{"formula": "reaction AlCpCl* → AlCl* + (Cp)* on Al-terminated NiAl(100)", "xc": "harmonic transition-state theory on RPBE//rev-vdW-DF2", "log10 of the backward rate constant in s⁻¹ (300 °C, per site at unit coverages)": -6.7}
{"formula": "Langmuir–Hinshelwood step Si2H6* + Cl* → SiH3SiH2* + HCl* on the (0001) surface of Ru precovered with 5.9 Cl per nm²", "case": "in-plane cell area 1.02 nm²", "xc": "harmonic transition-state theory on rev-vdW-DF2", "remark": "this method missed its lab check on clean surfaces' barriers; an adsorbate has partly split; the barrier may be too high, as the path starts above the reactants' lowest state; a lower path, on which other bonds change too, may exist; the barrier may be too low, as DFT didn't follow the whole path", "log10 of the backward rate constant in s⁻¹ (300 °C, per site at unit coverages)": 0.0}
{"formula": "cyclo[C(CH3)(NCH3)N(CH3)SiH2]* + * → cyclo[C(CH3)(NCH3)N(CH3)SiH]* + H* on Ni/Si-terminated NiSi(010), Miller indices referred to axes with b < a < c", "xc": "harmonic transition-state theory on rev-vdW-DF2", "remark": "this method missed its lab check on barriers; no saddle, as the path falls straight to the products", "log10 of the backward rate constant in s⁻¹ (300 °C, per site at unit coverages)": 7.9}
{"formula": "Si3H8(ads) → SiH3SiH2SiH2(ads) + H(ads) on C54 TiSi2(111) (Si termination, N(CH3)2 precoverage 3.7 nm⁻²)", "case": "in-plane cell area 1.36 nm²", "xc": "harmonic transition-state theory on RPBE//rev-vdW-DF2", "remark": "the layer rearranges into a higher form than its reference, and a lower one may exist; an adsorbed state may be short-lived; the surface itself rearranges", "log10 of the backward rate constant in s⁻¹ (300 °C, per site at unit coverages)": 2.7}
{"formula": "the reaction SiH2Cl2* → SiH2Cl* + Cl* on Si-terminated TaSi2(10-12) precovered with 9.2 Cl per nm²", "case": "1.53 nm² cell", "xc": "harmonic transition-state theory on optB88-vdW//rev-vdW-DF2", "remark": "the same calculation in rev-vdW-DF2 missed its lab check on clean surfaces' barriers; the surface itself rearranges; the layer rearranges into a higher form than its reference, and a lower one may exist; an adsorbed state may be short-lived; the layer has a lower arrangement that the search missed; counts from the reactant's rearranged layer; the top may be too high, as its layer is in a higher form than the reactant's; may include a further rebuilding of the surface; the layer is metastable; only an estimate, as no saddle converged", "log10 of the backward rate constant in s⁻¹ (300 °C, per site at unit coverages)": -3.4}
{"formula": "H transfer to the surface (Si3H8* → SiH3SiH2SiH2* + H*) on the Si-terminated (112) slab of tetragonal MoSi2 with a preadsorbed I layer of 5.6 atoms nm⁻²", "case": "in-plane cell area 1.24 nm²", "xc": "harmonic transition-state theory on RPBE//rev-vdW-DF2", "remark": "the surface itself rearranges; the layer rearranges into a higher form than its reference, and a lower one may exist; the barrier may be far too high, as the path may not begin at the reactant's lowest pose; the search may have missed a lower arrangement of the layer", "log10 of the backward rate constant in s⁻¹ (300 °C, per site at unit coverages)": 4.6}
{"formula": "the reaction N2H4* → 2 NH2* on Ir(111) precovered with 1.9 (Cp) per nm²", "case": "1.61 nm² cell", "xc": "harmonic transition-state theory on r2SCAN+rVV10//rev-vdW-DF2", "remark": "the same calculation in rev-vdW-DF2 missed its lab check on clean surfaces' barriers; the layer rearranges into a lower form than its reference; the layer has a lower arrangement that the search missed", "log10 of the backward rate constant in s⁻¹ (300 °C, per site at unit coverages)": 0.4}
{"formula": "the reaction Si2H6* → 2 SiH3* on Ni-terminated δ-Ni2Si(100) (axes b < a < c) precovered with 5.7 Cl per nm²", "case": "1.05 nm² cell", "xc": "harmonic transition-state theory on RPBE//rev-vdW-DF2", "remark": "a lower path, on which other bonds change too, may exist", "log10 of the backward rate constant in s⁻¹ (300 °C, per site at unit coverages)": -6.3, "log10 of the reaction probability per collision from the gas (300 °C, if the layer doesn't block it)": -13.4}
{"formula": "the reaction RhCl(PF3)2* + Si* → Rh(PF3)2* + SiCl* on Rh(211)", "xc": "harmonic transition-state theory on optB88-vdW//rev-vdW-DF2", "remark": "the same calculation in rev-vdW-DF2 missed its lab check on barriers; a lower path, on which other bonds change too, may exist; the barrier may be far too high, as the path may not begin at the reactant's lowest pose", "log10 of the backward rate constant in s⁻¹ (300 °C, per site at unit coverages)": -2.6}
{"formula": "decomposition of chemisorbed or physisorbed HCHO to surface-bound HCO and H on Al/Ru-terminated RuAl(110)", "xc": "harmonic transition-state theory on rev-vdW-DF2", "remark": "this method missed its lab check on barriers", "log10 of the backward rate constant in s⁻¹ (300 °C, per site at unit coverages)": 7.4, "log10 of the reaction probability per collision from the gas (300 °C)": 0.0}
{"formula": "conversion of surface-bound BH3 to surface-bound BH2 and one H adatom on Mo(110) with acac preadsorbed at an areal density of 2.3 nm⁻²", "case": "1.75 nm² cell, acac: acetylacetonate", "xc": "harmonic transition-state theory on r2SCAN+rVV10//rev-vdW-DF2", "remark": "the same calculation in rev-vdW-DF2 missed its lab check on clean surfaces' barriers; the layer rearranges into a higher form than its reference, and a lower one may exist; the layer has a lower arrangement that the search missed; the barrier may be too high, as the path starts above the reactants' lowest state", "log10 of the backward rate constant in s⁻¹ (300 °C, per site at unit coverages)": 7.8}
{"formula": "the reaction Si3H8* → SiH3SiHSiH3* + H* on Si-terminated NbSi2(10-12) precovered with 9.1 Cl per nm²", "case": "1.53 nm² cell", "xc": "harmonic transition-state theory on optB88-vdW//rev-vdW-DF2", "remark": "the same calculation in rev-vdW-DF2 missed its lab check on clean surfaces' barriers; the surface itself rearranges; the layer rearranges into a lower form than its reference; the layer rearranges into a higher form than its reference, and a lower one may exist; the layer has a lower arrangement that the search missed; the barrier may be too high, as the path starts above the reactants' lowest state; the search may have missed a lower arrangement of the layer; may include a further rebuilding of the surface", "log10 of the backward rate constant in s⁻¹ (300 °C, per site at unit coverages)": -5.6}